DFT results

With r²SCAN, we obtain for an O atom (bonded to 2 Ga and 1 Zn; 2.96 Å from the defect) at interstitial H (charge +1; as a hydroxyl; nearest metals Ga at 2.4 Å, Zn at 2.6 Å, Ga at 3.2 Å, Zn at 3.4 Å and Zn at 3.6 Å) in amorphous GaZnO_x (Ga/Zn = 1/1) (remark: not checked against measurements; a learned potential made the glass; includes a lasting rearrangement of the glass; without the cell's charged background, about 0.2 eV higher per unit of positive charge; with the core hole its sign may differ) an initial-state O 1s binding energy relative to the average for oxygen in the defect-free film of 0.16 eV and an initial-state ΔBE(O 1s) vs. the same atom without the defect of 0.07 eV.
Calculations on an O atom (bonded to 2 In and 1 Zn; 3.46 Å from the defect) at an O vacancy (charge +2; the missing O was bonded to 4 In; nearest metals In at 2.4 Å, In at 2.5 Å, In at 2.5 Å, In at 2.7 Å and Zn at 3.5 Å) in amorphous InZnO_x (In/Zn = 2/1) with r²SCAN (remark: not checked against measurements; a learned potential made the glass; without the cell's charged background, about 0.2 eV higher per unit of positive charge; with the core hole its sign may differ) yield an initial-state O 1s binding energy relative to the average for oxygen in the defect-free film of -0.26 eV and an initial-state ΔBE(O 1s) vs. the same atom without the defect of 0.03 eV.